Computed values

Formula & Symmetry & Functional & Remark & Result \\
\hline
Nd2Zr3N3 & C2/m & r2SCAN & - & volume 17.7 Å³ per atom \\
Ca5PtSi2 & I4/mcm & PBEsol & - & shear modulus 19 GPa; Young's modulus 49 GPa \\
TlCu3ZnS3 & Pmm2, #25 & AFQMC on cohesion (against r2SCAN) & - & correction by AFQMC to the cohesive energy -0.01 eV per atom \\
Nd4Ru2O9 & P-4 & HSE06 & 4f levels left out & calculated least direct gap 1.39 eV \\
MgSi2Se5 & C2/m, #12 & r2SCAN+rVV10 & - & calculated band gap 2.31 eV \\
TiNb4Te2Se6 & P63/mmc, #194 & PBEsol & - & formation energy -0.92 eV per atom \\
RhAu3Sb2 & Pbam, #55 & r2SCAN+rVV10 & - & volume 20.4 Å³ per atom \\
Mn4Ge & I4/m, #87 & r2SCAN & - & density 6.82 g/cm³; cohesive energy 3.49 eV/atom; states at Fermi level 0.438 per eV per atom \\